First-principles data

Formula	Symmetry	Case	Theory	Remark	Result
C18H12P4	P-1	-	HSE06+D3(BJ)	doubtful: it includes the strain energy of another functional's geometry	heat of formation 0.2 eV/atom
UNiP2	P4/nmm	-	DFT (LDA)	-	total magnetic moment per atom 0.2 Bohr magnetons per atom
La2Si2O7	P21	-	DFT-r2SCAN	-	calculated min. direct gap 4.060 eV
Sr2GaP2O8F2	P21/c	biaxially strained by -0.75% in the (001) plane	DFT-r2SCAN	-	cell volume per atom 13 A^3/atom
CuNiO2	Pmmm	+1% uniaxial strain along [010]	DFT-PBEsol	-	DOS near E_F (about ±0.4 eV) 0.555 states/eV per atom; energy difference ΔE with respect to the unstrained lattice 0.541 meV atom⁻¹; stress along the uniaxial loading direction (positive for tension) 1.759 GPa
ScRhSi	Pnma	-	DFT (LDA)	-	DOS near E_F (about ±0.4 eV) 0.498 states/eV per atom
Y2Ni3AlGe4	P-4m2	-	DFT-HSE06	-	cell volume per atom 16 A^3/atom
NbSe2Cl2	-	sheet, +1% uniaxial strain in its plane, at right angles to a shortest lattice vector	DFT-HSE06	-	electron affinity 3.8 eV
ScNi2TaO6	R3	-	DFT-PBEsol	-	heat of formation -2.2 eV/atom
C12H14Ru	P212121	-	r²SCAN+D3(BJ)	without LO-TO splitting	maximum zone-center phonon frequency (no LO-TO splitting) 3198 cm-1
Mg4HgSe5	I4/mmm	-	DFT-r2SCAN	-	heat of formation -1.2 eV/atom
Co2FeNiS6	R3	uniaxial [0001] strain of +1.5%, laterally clamped	DFT (LDA)	-	DOS near E_F (about ±0.2 eV) 0.459 states/eV per atom
GaScO3	Cmcm	-	SevenNet-0 (machine-learned potential)	-	shear modulus (VRH average) 74.28 GPa; Young's modulus E in the Hill approximation 197.8 GPa; Voigt-Reuss-Hill Poisson ratio ν_VRH 0.331; longitudinal sound speed in the polycrystalline material 7.391 km s⁻¹; transverse wave speed c_T in a polycrystalline solid 3.713 km s⁻¹; θ_D from elastic constants 574.9 K
Ni2Ge	P63/mmc	+0.8% [11-20] uniaxial strain	DFT (LDA)	-	DOS near E_F (about ±0.2 eV) 0.620 states/eV per atom
FePdCu2	I-4m2	-	DFT-r2SCAN	-	cell volume per atom 13 A^3/atom
In7N3Sb2As2	P1	under 0.5 GPa	PBEsol+D3	-	calculated band gap 0.0 eV
Cs2SnBr4I2	I4/mmm	-	DFT-r2SCAN	-	heat of formation -1.5 eV/atom
MgZn3Se4	P-43m	-	r²SCAN+SOC	-	heat of formation -1.0 eV/atom
CoSnAl2	Cmcm	-	DFT-PBEsol	-	cell volume per atom 16 A^3/atom
LuGaO3	P63/mmc	-	HSE06@PBE	-	calculated band gap 4.2 eV
TiMo2S3Se3	Cm	-	rVV10	-	heat of formation -0.9 eV/atom
TiAu2	I4/mmm	biaxially strained by +0.75% in the (110) plane	SOGGA	-	total magnetic moment per atom 0.1 Bohr magnetons per atom
Sn6TeSe	Pmm2	biaxially strained by -1.6% in the (010) plane	DFT-PBEsol	-	average in-plane stress (tensile positive) -2.401 GPa
CaRh2S6	P-31m	-	PET-OMAD-S (machine-learned potential)	without LO-TO splitting	maximum zone-center phonon frequency (no LO-TO splitting) 344 cm-1
rhodochrosite (MnCO3)	-	+1% [0001] uniaxial strain	DFT-r2SCAN	-	⟨ε_⊥⟩ -0.239 %
Pt2Si3	P63/mmc	-	LAK	-	optical reflectivity at a wavelength of 589 nm 42.63 %; refractive index at a wavelength of 589 nm 2.643; extinction coefficient at 589 nm 2.271; refractive index at a wavelength of 193 nm 1.993; extinction coefficient at 193 nm 1.809
C20H14N2S6	P21/c	under 3 GPa	PET-MAD-S 1.6+D3(BJ) (machine-learned potential)	without LO-TO splitting	maximum zone-center phonon frequency (no LO-TO splitting) 3207 cm-1
MnCoZn6	Fm-3m	-	MACE-MPA-0 (machine-learned potential)	-	heat of formation 0.0 eV/atom
PtCu3Al	Imm2	-	vdW-DF-cx	-	heat of formation -0.3 eV/atom
anosovite-type Ta3N5	-	(100) biaxial strain, ε_∥ = +1%, ε_⊥ = 0	DFT-HSE06	-	calculated band gap 2.3 eV
Ti3Ga	I4/mmm	+3% biaxial strain in the (001) plane	DFT-PBEsol	-	DOS near E_F (about ±0.2 eV) 1.066 states/eV per atom; average Fermi velocity 2.314 10⁵ m/s; energy difference ΔE with respect to the unstrained lattice 16.75 meV atom⁻¹; average in-plane stress (tensile positive) 5.614 GPa
Ba2MnO3	P-3m1	-	DFT-PBEsol	-	maximum atom-resolved spin moment 4.325 μ_B